formula  system  theory  remark  result
amorphous InGaZnO4 quenched at 270 K/ps  O atom (bonded to 2 In and 1 Ga; to 3 In and 1 Ga without the defect; 3.84 Å from the defect) at an O vacancy (charge +2; the missing O was bonded to 1 In and 3 Zn; nearest metals Zn at 1.9 Å, Zn at 2.1 Å, In at 2.6 Å, Zn at 2.9 Å and Ga at 3.3 Å)  LAK on r²SCAN geometries  such values missed their lab check; a learned potential made the glass; includes a lasting rearrangement of the glass  ¹⁷O C_Q 4.78 MHz
amorphous In-Ga-Zn oxide (In:Ga:Zn = 2:2:1)  O atom (bonded to 2 In and 1 Ga; 1.88 Å from the defect) at interstitial H (charge -1; as a hydroxyl; nearest metals Zn at 2.5 Å, In at 2.7 Å, In at 2.8 Å, Ga at 2.9 Å and Zn at 2.9 Å)  r2SCAN  such values missed their lab check; a learned potential made the glass; it may ionize in a larger cell; metals trap two of the electrons, and in HSE06 such forms are almost never as stable as charge +1; includes a lasting rearrangement of the glass; the sign means little, as η is near 1  ¹⁷O C_Q -4.10 MHz; electric field gradient asymmetry parameter 0.93
amorphous In-Ga-Zn oxide (In:Ga:Zn = 2:1:1)  O atom (of a hydroxyl; neighbours Ga at 1.87 Å (which has 4 O), Ga at 1.92 Å (5 O); H at 1.004 Å; 1.0 Å from the defect) at an O vacancy holding two H (charge +2; as one H on metal and a hydroxyl; the missing O was bonded to 2 Ga and 1 Zn; nearest metals Ga at 1.8 Å, Ga at 1.9 Å, Zn at 2.1 Å, Ga at 2.5 Å and Ga at 3.7 Å)  LAK on r²SCAN geometries  such values missed their lab check; a learned potential made the glass  ¹⁷O C_Q 6.27 MHz; electric field gradient asymmetry parameter 0.71
amorphous multicomponent oxide with In, Ga and Zn cations in a mole ratio of 1:1:2  O atom (bonded to 1 In and 2 Ga; 3.59 Å from the defect) at interstitial H (charge -1; as H on metal; nearest metals Zn at 1.7 Å, Ga at 1.7 Å, Zn at 2.9 Å, Zn at 3.0 Å and In at 3.3 Å)  HSE06 on r²SCAN geometries  such values missed their lab check; a learned potential made the glass; usually not the lowest form at this charge; includes a lasting rearrangement of the glass; the sign means little, as η is near 1  ¹⁷O C_Q 4.04 MHz
amorphous multicomponent oxide with In, Ga and Zn cations in a mole ratio of 2:3:1  O atom (bonded to 4 In at 2.10 to 2.31 Å), quenched, defect-free, sample ID 2  r²SCAN with semicore states  such values missed their lab check; a learned potential made the glass; the sign means little, as η is near 1  ¹⁷O C_Q -2.36 MHz
amorphous multicomponent oxide with In, Ga and Zn cations in a mole ratio of 1:2:1  O atom (bonded to 1 In and 2 Ga at 1.80 to 2.16 Å), quenched, defect-free, sample ID 4  r2SCAN  such values missed their lab check; a learned potential made the glass  ¹⁷O C_Q 6.37 MHz; electric field gradient asymmetry parameter 0.63
amorphous ternary oxide containing indium and zinc in a mole ratio of 1 to 1  O atom (bonded to 3 In and 1 Zn; 4.00 Å from the defect) at an O vacancy (charge +2; the missing O was bonded to 3 In; nearest metals In at 1.9 Å, In at 2.1 Å, In at 2.6 Å, Zn at 2.9 Å and Zn at 3.3 Å)  LAK on r²SCAN geometries  such values missed their lab check; a learned potential made the glass  ¹⁷O C_Q -2.01 MHz
amorphous ternary oxide containing indium and gallium in a mole ratio of 1 to 5  O atom (bonded to 3 Ga at 1.88 to 2.04 Å), quenched, defect-free, sample ID 2  r²SCAN with semicore states  such values missed their lab check; a learned potential made the glass  ¹⁷O C_Q 3.69 MHz
amorphous multicomponent oxide with In, Ga and Zn cations in a mole ratio of 3:1:2  O atom (bonded to 2 In and 1 Ga at 1.80 to 2.19 Å), quenched, defect-free, sample ID 3  LAK on r²SCAN geometries  such values missed their lab check; a learned potential made the glass; the sign means little, as η is near 1  ¹⁷O C_Q 4.84 MHz
amorphous ternary oxide containing gallium and zinc in a mole ratio of 1 to 1  O atom (bonded to 2 Ga and 1 Zn; 3.73 Å from the defect) at an O vacancy holding one H (charge -1; as H on metal; the missing O was bonded to 2 Ga and 1 Zn; nearest metals Ga at 1.9 Å, Zn at 1.9 Å, Ga at 2.4 Å, Zn at 3.2 Å and Ga at 3.3 Å)  HSE06 on r²SCAN geometries  such values missed their lab check; a learned potential made the glass; metals trap two of the electrons, and in HSE06 such forms are almost never as stable as charge +1  ¹⁷O C_Q 5.93 MHz
amorphous In-Ga-Zn oxide (In:Ga:Zn = 2:1:2)  O atom (bonded to 2 Ga and 1 Zn at 1.81 to 2.01 Å), defect-free, quenched sample 1  LAK on r²SCAN geometries  such values missed their lab check; a learned potential made the glass  ¹⁷O C_Q -4.51 MHz
amorphous multicomponent oxide with In, Ga and Zn cations in a mole ratio of 4:2:3  O atom (bonded to 4 Zn; 3.41 Å from the defect) at an O vacancy (charge +2; the missing O was bonded to 1 In, 2 Ga and 1 Zn; nearest metals In at 2.2 Å, Ga at 2.2 Å, Ga at 2.4 Å, Zn at 3.1 Å and Ga at 3.2 Å)  HSE06 on r²SCAN geometries  such values missed their lab check; a learned potential made the glass; the structure isn't a minimum in HSE06  ¹⁷O C_Q -2.24 MHz
amorphous form of In2O3  O atom (bonded to 4 In at 2.13 to 2.29 Å), quenched, defect-free, sample ID 1  r2SCAN  such values missed their lab check; a learned potential made the glass  ¹⁷O C_Q 2.56 MHz; electric field gradient asymmetry parameter 0.37
amorphous ternary oxide containing indium and zinc in a mole ratio of 1 to 3  O atom (bonded to 2 In and 2 Zn; 3.36 Å from the defect) at an O vacancy (charge 0; the missing O was bonded to 4 Zn; nearest metals Zn at 1.5 Å, Zn at 1.9 Å, Zn at 2.2 Å, Zn at 2.3 Å and Zn at 3.3 Å)  LAK on r²SCAN geometries  such values missed their lab check; a learned potential made the glass; includes a lasting rearrangement of the glass  ¹⁷O C_Q 2.29 MHz
amorphous In-Ga-Zn oxide (In:Ga:Zn = 1:3:2)  O atom (bonded to 1 In, 1 Ga and 1 Zn at 1.81 to 2.04 Å), defect-free, quenched sample 1  r²SCAN with semicore states  such values missed their lab check; a learned potential made the glass  ¹⁷O C_Q 4.48 MHz
amorphous In-Ga-Zn oxide (In:Ga:Zn = 5:1:6)  O atom (bonded to 2 In and 2 Zn; to 2 In and 1 Zn without the defect; 3.09 Å from the defect) at an O vacancy (charge 0; the missing O was bonded to 2 In, 1 Ga and 1 Zn; nearest metals Ga at 1.6 Å, In at 1.8 Å, Zn at 2.3 Å, In at 2.7 Å and In at 3.5 Å)  LAK on r²SCAN geometries  such values missed their lab check; a learned potential made the glass  ¹⁷O C_Q -3.82 MHz
amorphous multicomponent oxide with In, Ga and Zn cations in a mole ratio of 1:1:4  O atom (bonded to 1 In, 1 Ga and 2 Zn; 2.83 Å from the defect) at interstitial H (charge +1; as a hydroxyl; nearest metals Zn at 2.5 Å, Zn at 2.5 Å, In at 2.6 Å, Zn at 2.7 Å and In at 2.7 Å)  HSE06 on r²SCAN geometries  such values missed their lab check; a learned potential made the glass; includes a lasting rearrangement of the glass  ¹⁷O C_Q 2.85 MHz
amorphous form of Ga2O3  O atom (bonded to 3 Ga; 3.29 Å from the defect) (the higher in coupling of 2 such) at interstitial H (charge -1; as a hydroxyl; nearest metals Ga at 2.2 Å, Ga at 2.7 Å, Ga at 3.0 Å, Ga at 3.2 Å and Ga at 3.3 Å)  LAK on r²SCAN geometries  such values missed their lab check; a learned potential made the glass; metals trap two of the electrons, and in HSE06 such forms are almost never as stable as charge +1; includes a lasting rearrangement of the glass  ¹⁷O C_Q 6.22 MHz
amorphous ternary oxide containing indium and gallium in a mole ratio of 1 to 1  O atom (bonded to 1 In and 3 Ga at 1.88 to 2.34 Å), quenched, defect-free, sample ID 3  r2SCAN  such values missed their lab check; a learned potential made the glass; the sign means little, as η is near 1  ¹⁷O C_Q -3.23 MHz; electric field gradient asymmetry parameter 0.93
amorphous In-Ga-Zn oxide (In:Ga:Zn = 5:1:3)  O atom (bonded to 2 In and 1 Zn at 1.90 to 2.08 Å), defect-free, quenched sample 3  r2SCAN  such values missed their lab check; a learned potential made the glass  ¹⁷O C_Q 3.41 MHz; electric field gradient asymmetry parameter 0.84